## the reaction CHCN* → CH* + CN* on Co(0001)
RPBE//rev-vdW-DF2 results
Ea from the adsorbed reactant: 0.67 eV

## gas-phase reaction TaI3 → TaI2 + I
a collision-limit estimate on ωB97M-V//PBE0-D3(BJ) results
remark: not checked against measurements; a ground state's spin is unsure
upper bound on log10(k∞/s⁻¹) at 200 °C: -18.7
upper bound on log10(k∞/s⁻¹) at 300 °C: -12.7
upper bound on log10(k∞/s⁻¹) at 400 °C: -8.5

## Bi adatom on freestanding monolayer 1T-PtSe₂
r2SCAN+rVV10 results
remark: such values missed their lab check
(1+/0) thermodynamic transition level above the valence band edge: 0.30 eV
(1+/0) thermodynamic transition level below the conduction band edge: 1.27 eV
CTL (+1/0) w.r.t. vacuum: -5.65 eV
(0/1-) thermodynamic transition level above the valence band edge: 1.04 eV
(0/1-) thermodynamic transition level below the conduction band edge: 0.53 eV
CTL (0/-1) w.r.t. vacuum: -4.91 eV

## gas-phase dissociative ionization e⁻ + BH2(NEtMe) → BH(NEtMe)⁺ + H + 2 e⁻
r2SCAN-D4//ωB97X-D3(BJ) results
remark: not checked against measurements
thermochemical threshold Eth(0 K): 10.66 eV

## dimerized Si(100)-(2×1) slab bearing one NH₂ per dimer along one side of the row and one H per dimer along the other, inhibitor layer of butanethiol (bound by BuSH + NH2* → C4H9S* + NH3), 1.18 nm² cell
rev-vdW-DF2//r2SCAN+rVV10 results
remark: r2SCAN+rVV10 missed its lab check on layers' densities and losses; this layer may not form
θ_sat, until sites run out or further molecules gain over 0.5 eV less than the first: 3.4 molecules per nm²

## aqueous-phase peracetic acid oxidation of the Ge-Sn bond in a GeF₃-SnH₃ cluster representing GeSn, 3 further explicit waters, etchant at 1 mol/L, multistep oxidation
PBE0-D3(BJ)/SMD//B3LYP-D4 results
remark: this method missed its lab check; no saddle was found, so a constrained structure stands in for it
activation free energy from the separated reactants to the first transition state (Sn–O bond formation) at 25 °C: 45.9 kJ mol⁻¹

## (CH3)3CNH2 adsorbed on Si-terminated TaSi2(10-12)
detailed balance with unit sticking on optB88-vdW//rev-vdW-DF2 results
remark: the same calculation in rev-vdW-DF2 missed its lab check on binding energies
common logarithm of the desorption rate coefficient k_des in s⁻¹ at 200 °C: 5.4
common logarithm of the desorption rate coefficient k_des in s⁻¹ at 300 °C: 7.4
common logarithm of the desorption rate coefficient k_des in s⁻¹ at 400 °C: 8.8

## reaction cyclo[CH2CH2CH2CH2CH]* → cyclo[CH2CH2CH2CHCH]* + H* on N-terminated ε-TaN(10-11)
optB88-vdW//rev-vdW-DF2 results
remark: the same calculation in rev-vdW-DF2 missed its lab check
Ea from the adsorbed reactant: 0.30 eV